Simulation summary

Q: What does PBEsol give for Y3ScGa4O12 (Pm) (on the lattice of Y3ScAl4O12)?
A: The Debye temperature from elastic wave velocities is 616.2 K.

Q: What does PET-MAD-S 1.6 (machine-learned potential) give for In3GaAl2Sb6 (Pmm2)?
A: The Debye temperature from elastic wave velocities is 219.8 K.

Task: estimate the HSE06 result for MgNa2SnS4 (I-4) (on the lattice of MgNa2SnSe4) (remark: doubtful: it relaxed to a cell whose proportions differ from the given one's by over 8%).
Answer: Debye temperature from elastic wave velocities 245.3 K

Q: What does r2SCAN give for Nb2Mn (I4/mmm)?
A: The Debye temperature from elastic wave velocities is 395.2 K.

Task: estimate the PET-OMat-S (machine-learned potential) result for Ni3Pt5Si4 (C2).
Answer: Debye temperature from elastic wave velocities 275.9 K

Q: What does HSE06 give for NbVB6 (Cm)?
A: The Debye temperature from elastic wave velocities is 1116 K.

Task: estimate the SG4 result for CdPbTe2 (P4/mmm).
Answer: Debye temperature from elastic wave velocities 180.3 K

Q: What does WC give for Li2HgSiSe4 (I-42m)?
A: The Debye temperature from elastic wave velocities is 181.6 K.

Q: What does SevenNet-0 (machine-learned potential) give for Hf2RuPt (Pmmm) (remark: doubtful: it relaxed to a cell whose proportions differ from the given one's by over 8%)?
A: The Debye temperature from elastic wave velocities is 124.8 K.

Task: estimate the PBEsol result for La3CuPbS7 (P63).
Answer: Debye temperature from elastic wave velocities 268.6 K

Q: What does PBEsol give for Li2In2SiS6 (Cc)?
A: The Debye temperature from elastic wave velocities is 270.9 K.

Task: estimate the PBEsol result for Sc3CuAu (P2/m).
Answer: Debye temperature from elastic wave velocities 276.8 K